Computed values

Task: estimate the mBEEF result for YAgCu (I4mm).
Answer: average DOS within approximately ±0.4 eV of the Fermi level 0.382 states/eV per atom

Q: What does HISS give for gallium replacing zinc (Ga_{Zn}) in Sr4Zn (I4/mmm) (1 in 5)?
A: The average DOS within approximately ±0.4 eV of the Fermi level is 0.875 states/eV per atom.

Task: estimate the LDA result for a neutral As vacancy (next to 1 B) in Al2BAs3 (Imm2) (30-atom cell, from the pure elements) (remark: doubtful: it includes the strain energy of another functional's geometry).
Answer: E_f 3.51 eV

Q: What does r²SCAN give for a neutral Zn vacancy in Sc4Cu2ZnAl (R-3m) (32-atom cell, from the pure elements)?
A: The E_f is 1.43 eV.

Task: estimate the r2SCAN+rVV10 result for indium replacing nickel (In_{Ni}) in CuAl2-type Ta2Ni (I4/mcm) (1 in 8).
Answer: substitution energy 2.20 eV

Task: estimate the PBEsol+DMFT result for cobalt replacing nickel (Co_{Ni}) in SrNiGe3 (I4mm) (1 in 5).
Answer: largest paramagnetic-state d-shell local moment at long times 0.122 Bohr magnetons and largest instantaneous d-shell magnetic moment 1.360 Bohr magnetons

Q: What does r2SCAN+SOC give for neutral antisite silicon on the germanium sublattice (Si_{Ge}) (site 2 of 5) in Ge5Si4C (Imm2) (50-atom cell) (remark: doubtful: the average over energy may be far from the value at the Fermi level itself, and can even change the other way)?
A: The average DOS within approximately ±0.4 eV of the Fermi level is 0.054 states/eV per atom.

Q: What does BLYP give for a (11-20) surface slab of CoNiCu3 (about 7 Å thick, with Ru for the outermost Co)?
A: The workfunction is 3.85 eV.

Q: What does r²SCAN give for Mo2N3 (Cm) (remark: doubtful)?
A: The E_form is -0.50 eV atom⁻¹.

Task: estimate the r²SCAN result for a SrMgAg2In2(10-10) slab (P-3m1) (12.3 Å film).
Answer: mean nearest-neighbour (NN) spacing 2.912 Å, slab thickness between the outermost nuclei 11.13 Å and shortest interatomic distance d_min 2.712 Å

Task: estimate the vdW-DF3-opt2 result for Zn substituting for Al in Sc5In2Al (Fmmm) (1 in 4) (remark: doubtful: it includes the strain energy of another functional's geometry).
Answer: substitution energy 0.59 eV

Q: What does r2SCAN+rVV10 give for the (100) surface of CdZnO2 (Pna21) (11.8 Å film)?
A: The conduction band minimum below the vacuum level is 4.99 eV.

Task: estimate the PBEsol result for a Ti5Co6Zn(001) slab (Immm) (6.2 Å film).
Answer: workfunction 4.55 eV

Q: What does r²SCAN give for Ni5Cu7 (Pmm2)?
A: The average DOS within approximately ±0.4 eV of the Fermi level is 0.770 states/eV per atom, the spin polarization ratio near the Fermi energy is -47.41 % and the largest local magnetic moment (spin contribution) is 0.655 Bohr magnetons.

Q: What does HSE06@PBE give for the (111) surface of Mg2Si (Fm-3m) (7.3 Å film)?
A: The calculated lowest direct bandgap is 1.790 eV.
In experiments on bulk Mg2Si (Fm-3m), the smallest direct gap is 2.17 eV.

Task: estimate the BLYP result for a (10-10) surface slab of Ba2YS3 (about 14 Å thick (on the ordered crystal's own axes), with Sr for the outermost Ba).
Answer: workfunction 1.98 eV